Computed values

At the PBE level, ordered Ta<sub>0.25</sub>Nb<sub>0.75</sub>N (space group Pmm2) (+1.5% uniaxial strain along [010]) shows an average volume per atom of 11.0 Å3/atom.